Calculated properties

Crystal & Space group & Case & Method & Remark & Result & experiment \\
\hline
Fe$_{3}$Pd & Fm$\bar{3}$m & - & DFT (PBE) & - & net magnetic moment μ 2.19 μ_B/atom & - \\
Li$_{4}$Sr$_{3}$Ti$_{2}$N$_{6}$ & C2/m & - & DFT (r2SCAN) & - & V/N 13.7 Å³/atom & - \\
NaRuAs & P4/nmm & - & DFT (PBEsol) & - & electrical resistivity of a square nanowire 8 nm wide at 300 K 33.6 μΩ·cm & - \\
Li$_{21}$Nb$_{3}$Ga$_{2}$Te$_{4}$ & P4/nmm & NSP calculation & DFT (r2SCAN) & - & V/N 21.1 Å³/atom & - \\
Tm2NiPd3In2 & Pn-3m & - & r2SCAN, quasi-harmonic to first order & - & average linear CTE at 300 K (r2SCAN) 15.6 ×10⁻⁶ K⁻¹; r2SCAN average linear TEC in the range 300–1000 K 15.9 ×10⁻⁶ K⁻¹; r2SCAN-calculated mean Grüneisen constant at 300 K 2.46; α$_{V}$ B$_{T}$ (300 K, r²SCAN) 5.57 MPa/K & - \\
Th$_{2}$Cu & I4/mcm & - & DFT (r2SCAN) & - & ρ 11.48 g/cm3; energy relative to competing phases 12 meV per atom; cohesive energy 5.34 eV atom⁻¹; electronic density of states at the Fermi level N(E$_{F}$) 1.10 per eV per atom & - \\
LiCa$_{2}$AuP$_{2}$ & Pnma & - & DFT (r2SCAN) & - & V/N 20.1 Å³/atom & - \\
Li$_{2}$RhH$_{2}$ & I4/mmm & - & DFT (r2SCAN) & - & V/N 9.0 Å³/atom & - \\
Zn$_{7}$Sb$_{2}$ & R$\bar{3}$m & - & r2SCAN+rVV10 & - & ρ 6.81 g/cm3; energy relative to competing phases 261 meV per atom; cohesive energy 1.69 eV atom⁻¹; electronic density of states at the Fermi level N(E$_{F}$) 0.37 per eV per atom & - \\
SrCa$_{7}$Pd$_{2}$ & P4mm & - & r2SCAN, for the best-conducting or the mean polarisation & - & ħω_p of the lowest plasmon (most conductive polarisation or polarisation average) 7.44 eV & - \\
TiW$_{3}$ & Fm$\bar{3}$m & - & DFT (r2SCAN) & - & isochoric thermal pressure coefficient γ$_{V}$ at 300 K from r²SCAN 4.10 MPa/K; magnitude of the average linear thermal expansion coefficient at 300 K (r2SCAN) 5.3 ×10⁻⁶ K⁻¹ & - \\
NaCuS & P$\bar{6}$m2 & - & r2SCAN+rVV10 with independent particles and HSE06's gap, where absorption reaches 1 per μm & by direct transitions alone, 0.15 eV above the indirect gap & threshold energy hν for an absorption coefficient of 1 per micron 1.52 eV & - \\
Li$_{2}$BaSiS$_{4}$ & I$\bar{4}$2m & - & evGW0 from r2SCAN & - & smallest direct gap from eigenvalue self-consistent GW0 4.88 eV & - \\
cristobalite-type BPO$_{4}$ & I$\bar{4}$ & - & DFT (PBEsol) & - & PBEsol (∂P/∂T)_V at 300 K 1.00 MPa/K; PBEsol spread in the coefficients of thermal expansion along the three axes at T = 300 K 11.3 ×10⁻⁶ K⁻¹ & - \\
AlB2-type YB2 & P6/mmm & - & r2SCAN+rVV10 & - & ρ 5.06 g/cm3; energy relative to competing phases -20 meV per atom; cohesive energy 6.30 eV atom⁻¹; electronic density of states at the Fermi level N(E$_{F}$) 0.29 per eV per atom & density = 5.05 g/cm³ (AlB2 type, calculated from lattice parameters) \\
NaLi2H3 & P-3m1 & - & r2SCANh & - & heat of formation -0.38 eV atom⁻¹ & - \\
La$_{2}$Y$_{2}$Sn$_{3}$Si & Amm2 & - & DFT (r2SCAN) & - & V/N 28.6 Å³/atom & - \\
Li$_{2}$GeBr$_{4}$ & Pnma & - & r2SCAN+rVV10 & - & calculated smallest direct gap 2.52 eV & - \\
Pa$_{2}$CuSi$_{3}$ & P$\bar{6}$m2 & - & DFT (PBEsol) & - & PBEsol (∂P/∂T)_V at 300 K 3.37 MPa/K & - \\
Cs$_{2}$TlSbI$_{6}$ & R$\bar{3}$ & - & r2SCAN+rVV10 & - & hole effective mass in the heaviest direction 0.26 mₑ; energy separation between the highest and second-highest valence bands at the VBM k-point 1.31 eV; closest approach in energy of the next band to the lowest conduction band in the vicinity of the CBM 0.00 eV; minimum splitting between the top two valence bands near the VBM 1.20 eV; average effective mass of the heavier carrier 0.37 mₑ & - \\
LaAlSi & I4$_{1}$md & - & PBEsol, fully quasi-harmonic & - & PBEsol orientation-averaged coefficient of linear thermal expansion α at 300 K in the full quasiharmonic approximation 10.4 ×10⁻⁶ K⁻¹ & - \\
Zr3Ge & Cmcm & - & DFT (PBEsol) & - & heat of formation -0.54 eV atom⁻¹ & - \\
Eu2SnCl6 & I4/mmm & - & r2SCAN+rVV10 & - & ¹¹⁹Sn Mössbauer quadrupole splitting ΔE$_{Q}$ 0.11 mm/s & - \\
Be$_{4}$BC & P4/mmm & - & DFT (r2SCAN) & - & heat of formation -0.08 eV atom⁻¹ & - \\